r2SCAN+rVV10 run on Pt-Ni-Zn compound PtNiZn3 (space group C2/c), (001)-oriented surface, 8.6 Å thick finished: specific surface energy = 1.62 J/m²